DFT results

We ran r2SCAN on Y$_3$Ge$_2$ [#127] and found that its ε″ (interband, 3 eV) is 10 and its ε″ (interband, 5 eV) is 9.7.
When TiPt$_6$Zn [#123] is calculated with r2SCAN (remark: metallic, and in good metals electrons carry most of the heat), the electron thermal conductivity k$_e$ at 300 K (WF law) is 37 W/mK, the B/G ratio is 2.52, the v$_l$ is 4.59 km/s, the v$_t$ is 2.34 km/s, the mean acoustic wave velocity is 2.62 km/s, the Debye characteristic temperature is 317 K and the lower limit of lattice thermal conductivity is 0.85 W/mK.
When SrFeCmHfO$_6$ [#216] is calculated with r2SCAN+U, the DOS effective mass m$_d$* of the conduction band is 45 m_0, the effective density of states at the conduction band edge at 300 K is 7.7e+21 cm⁻³, the energy offset of the next same-spin conduction band is 0.00 eV, the hole mass is 1.6 m_0, the valence-band density-of-states effective mass is 4.6 m_0 and the N$_v$ at 300 K is 2.5e+20 cm⁻³.
We ran r2SCAN+rVV10 on C$_{11}$H$_{10}$O$_2$ [#2] and found that its energy separation between the two highest valence bands is 0.25 eV.